DFT results

In3GaSe2S2 [R3m], -0.5% biaxial strain in the (0001) plane by PBE+D3(BJ) => volume 26.3 Å³ per atom
rhombohedral ordered Hf₀.₅Zr₀.₂₅Ti₀.₂₅O₂ [R3m, No. 160], external pressure of 4 GPa by r2SCAN => relative volume change -1.449 %
hexagonal TiReSe₄ [P6̄m2, No. 187] by PBE+D3(BJ) => magnetization M 0.07 μB/atom
rhombohedral HgSnN₂ [R3m, No. 160], +2.4% uniaxial deformation along [112̄0], cell otherwise fixed by PBEsol => density of states within about 0.2 eV of the Fermi energy 0.244 states/eV per atom, ⟨vF⟩ 1.912 10⁵ m/s, strain energy per atom 3.972 meV atom⁻¹, uniaxial tensile stress (negative in compression) 3.559 GPa
orthorhombic Pb₂SbVO₆ [Amm2, No. 38] by r2SCAN => theoretical energy band gap 1.68 eV
BaTl2 [P63/mmc], +1.5% biaxial strain in the (0001) plane by PBE (remark: doubtful) => density of states within about 0.2 eV of the Fermi energy 0.184 states/eV per atom
RbLaSn2O6 [I-42m] by PBE => formation energy per atom -2.01 eV atom⁻¹
Zr3TiO6S2 [Pm] by rSCAN (remark: doubtful) => harmonic average of the effective mass of holes over crystal directions 0.913 m₀
ZrSe₂, freestanding sheet, with the lattice vectors of PtSe₂ by PBEsol => electron affinity (EA) 5.23 eV
ScHf2Zr [Pmm2], on the lattice of LuHf2Zr by PBEsol => density of states within about 0.2 eV of the Fermi energy 0.829 states/eV per atom, ⟨vF⟩ 2.661 10⁵ m/s
HfZrSi2O8 [C222], -0.5% uniaxial strain along [100] by PET-OMAD-S (machine-learned potential) => strain energy per atom 0.177 meV atom⁻¹, uniaxial tensile stress (negative in compression) -0.971 GPa
monoclinic Na₂CO₃ [C2/m, No. 12], -1% biaxial strain parallel to (010) by PBE (remark: doubtful) => harmonic average of the effective mass of holes over crystal directions 3.073 m₀
trigonal Sn₂ZnSe₃ [P3̄m1, No. 164] by optB86b-vdW (remark: doubtful: it includes the strain energy of another functional's geometry) => formation energy per atom -0.43 eV atom⁻¹
WMoSeTe3 [P3m1], -1.2% biaxial strain in the (0001) plane by rev-vdW-DF2 => strain energy per atom 4.017 meV atom⁻¹, average in-plane stress (σxx + σyy)/2 (tensile > 0) -2.073 GPa
rhombohedral Ag₂Li₃Cl₄Br [R3m, No. 160] by PBE => average electron effective mass 0.53 m₀
B2 MgLa [Pm3̄m, No. 221] by PET-OMat-S (machine-learned potential) (remark: without LO-TO splitting) => top zone-centre optical mode 193 1/cm